A neutral H interstitial defect in LaCoSi (space group P4/nmm) (24-atom supercell, elemental reference states) was studied in PBE (remark: doubtful: it includes the strain energy of another functional's geometry), where its defect formation energy equals -0.55 eV.

A neutral Ta vacancy in ZrTaC2 (space group P4/mmm) (32-atom supercell, elemental reference states) was studied in PBE, where its defect formation energy equals 5.67 eV.

A neutral N vacancy (site 1 of 4) in MgZnSi2N4 (space group P2_1) (32-atom supercell, elemental reference states) was studied in PBE, where its defect formation energy equals 5.15 eV.

A neutral vanadium vacancy in CrVSe2Te2 (space group P-6m2) (24-atom supercell, elemental reference states) was studied in MACE-MPA-0 (machine-learned potential) (remark: doubtful: it includes the strain energy of another functional's geometry), where its defect formation energy equals 1.51 eV.

Within PET-OMat-S (machine-learned potential), a neutral Si vacancy in TiPtSi (space group I-4m2) (-0.8% biaxial strain in the (001) plane of the ordered structure, 24-atom supercell, referenced to the pure elements) is found to have a defect formation energy of 3.57 eV.

Within PBEsol, a neutral O vacancy (next to 3 Al) in GaAlO3 (space group Cm) (30-atom supercell, elemental reference states) is found to have a defect formation energy of 6.50 eV.

Neutral antisite Ge on the Te sublattice in rhombohedral germanium telluride (Te-rich chemical potentials, 32 atoms per supercell, biaxial ε_∥ = +1% in (0001)) was studied in PBEsol, where its defect formation energy equals 1.64 eV.

Within r2SCAN+rVV10, a neutral He interstitial defect in 3C-silicon carbide (54-atom host supercell, Si-rich regime) (remark: doubtful: it includes the strain energy of another functional's geometry) is found to have a defect formation energy of 3.02 eV.

A neutral S vacancy (site 1 of 2) in β-NaFeO2-type lithium thiogallate (32-atom supercell, elemental reference states) was studied in r2SCAN, where its defect formation energy equals 3.09 eV.

A neutral C interstitial defect in RuCuAl4 (space group P4/mmm) (24-atom supercell, elemental reference states) was studied in MACE-MPA-0 (machine-learned potential), where its defect formation energy equals 1.43 eV.

Within LDA, a neutral O vacancy in stishovite (silica) (24-atom host supercell, Si-rich regime) (remark: doubtful: it includes the strain energy of another functional's geometry) is found to have a defect formation energy of 2.46 eV.

Within PBE, a neutral C interstitial in bcc Fe (space group Im-3m) (32-atom cell, from the pure elements) (remark: doubtful) is found to have a defect formation energy of 0.75 eV.

A neutral Zr vacancy in a sheet of HfZrO3Te (24-atom cell, from the pure elements) was studied in MACE-MPA-0+D3(BJ) (machine-learned potential), where its defect formation energy equals 3.33 eV.

A neutral H interstitial defect in ordered Hf0.5Ti0.5O2 (space group C2/m) (36-atom supercell, elemental reference states) was studied in r2SCAN+rVV10 (remark: doubtful: it includes the strain energy of another functional's geometry), where its defect formation energy equals 0.79 eV.

A neutral Pb-on-Bi antisite (site 1 of 2) in kochkarite (PbBi4Te7) (space group P-3m1) (36-atom cell, from the pure elements) was studied in PET-OMAD-S+D3(BJ) (machine-learned potential), where its defect formation energy equals -0.08 eV.

Within r2SCAN, a neutral Au interstitial in Au5Cd8 (space group I-43m) (26-atom cell, Cd-rich) (remark: doubtful) is found to have a defect formation energy of 0.50 eV.

A neutral Al vacancy (site 5 of 5) in ordered W0.5Mo0.5Al5 (space group P312) (36-atom supercell, elemental reference states) was studied in PBEsol (remark: doubtful: it includes the strain energy of another functional's geometry), where its defect formation energy equals 2.14 eV.

Within optB88-vdW, a neutral N vacancy (next to 3 Ti and 3 Zr) in ordered Zr0.5Ti0.5N (space group R-3m) (32-atom supercell, elemental reference states) (remark: doubtful: it includes the strain energy of another functional's geometry) is found to have a defect formation energy of 3.35 eV.

Within PET-OMAD-S (machine-learned potential), a neutral Ti vacancy in TiTaSi4 (space group F222) (36-atom supercell, elemental reference states) is found to have a defect formation energy of 3.96 eV.

A neutral Ni vacancy (next to 1 Au, 3 Cu, 6 Ni and 4 Sn) in Ni4AuCuSn2 (space group R-3m) (32-atom supercell, elemental reference states) was studied in LDA (remark: doubtful: it includes the strain energy of another functional's geometry), where its defect formation energy equals 0.24 eV.

Within rev-vdW-DF2, neutral antisite Se on the Mo sublattice (next to 6 Te) in MoSeTe (space group P-6m2) (24-atom supercell, elemental reference states) is found to have a defect formation energy of 2.93 eV.

A neutral Hf vacancy (next to 6 N) in Hf4CN3 (space group R-3m) (32-atom supercell, elemental reference states) was studied in optB88-vdW (remark: doubtful: it includes the strain energy of another functional's geometry), where its defect formation energy equals 2.36 eV.

A neutral N vacancy (next to 1 In and 5 Sc) in ordered Sc0.5In0.5N (space group P4/nmm) (32-atom supercell, elemental reference states) was studied in PBE (remark: doubtful: it includes the strain energy of another functional's geometry), where its defect formation energy equals 3.04 eV.

A neutral As vacancy (next to 6 Ag and 3 Ca) in CaAgAs (space group P31m) (27-atom supercell, elemental reference states) was studied in r2SCAN, where its defect formation energy equals 2.55 eV.

A neutral P vacancy (site 2 of 2) in ordered AlP0.75As0.25 (space group Amm2) (32-atom supercell, elemental reference states) was studied in SevenNet-l3i5 (machine-learned potential), where its defect formation energy equals 4.07 eV.

A neutral Ti vacancy (next to 4 C and 2 N) in Ti3CN2 (space group I4/mmm) (30-atom cell, from the pure elements) was studied in optB88-vdW (remark: doubtful: it includes the strain energy of another functional's geometry), where its defect formation energy equals 5.87 eV.

Within PBE, a neutral C vacancy in TiVC2 (space group R-3m) (28-atom cell, from the pure elements) is found to have a defect formation energy of -0.04 eV.

Neutral antisite Zn on the Hg sublattice in Hg2ZnTe3 (space group C2) (24-atom supercell, elemental reference states) was studied in PBEsol, where its defect formation energy equals -0.19 eV.

Within r2SCAN, a neutral Ge-on-Si antisite (next to 3 Ge and 1 Sn) in SnGe7Si2 (space group Cm) (40-atom cell, from the pure elements) is found to have a defect formation energy of -0.13 eV.

A neutral Ir vacancy in IrO2 (iridium oxide) (space group P4_2/mnm) (24-atom host supercell, O-rich regime) was studied in r2SCAN (remark: doubtful: it includes the strain energy of another functional's geometry), where its defect formation energy equals 1.06 eV.

Within MACE-MPA-0 (machine-learned potential), a neutral H interstitial defect in TiSn3S8 (space group R-3m) (24-atom supercell, elemental reference states) is found to have a defect formation energy of -0.13 eV.

A neutral C interstitial defect in Ti2AlN (space group P6_3/mmc) (32-atom supercell, elemental reference states) was studied in MACE-MPA-0 (machine-learned potential), where its defect formation energy equals 0.82 eV.